amorphous Ga2O3, Ga atom (neighbours O at 1.81, 1.85, 1.88 and 1.89 Å; nearest metal Ga at 3.00 Å; 2.45 Å from the defect) at an O vacancy (charge +2; the missing O was bonded to 2 Ga; nearest metals Ga at 2.4 Å, Ga at 2.7 Å, Ga at 3.0 Å, Ga at 3.3 Å and Ga at 3.5 Å)
functional: r²SCAN ΔSCF
remark: not checked against measurements; a learned potential made the glass; without the cell's charged background, about 0.2 eV higher per unit of positive charge
EB(Ga 2p) − ⟨EB(Ga 2p, defect-free film)⟩: 0.78 eV

amorphous In-Ga-Zn oxide (In:Ga:Zn = 2:1:2), Ga atom (neighbours O at 1.84, 1.91, 2.07 and 2.20 Å; H at 1.68 Å; nearest metal Zn at 2.91 Å; 1.68 Å from the defect) at an O vacancy holding one H (charge +1; as H on metal; the missing O was bonded to 1 In, 1 Ga and 1 Zn; nearest metals Ga at 1.8 Å, Zn at 1.9 Å, In at 2.2 Å, In at 3.5 Å and Ga at 3.5 Å)
functional: r²SCAN ΔSCF
remark: not checked against measurements; a learned potential made the glass; without the cell's charged background, about 0.2 eV higher per unit of positive charge
EB(Ga 2p) − ⟨EB(Ga 2p, defect-free film)⟩: 0.28 eV